DFT results

Crystal & Symmetry & Functional & Volume per atom [Å3/atom] \\
\hline
Sr6Ca3La5 & Pm & WC & 41 \\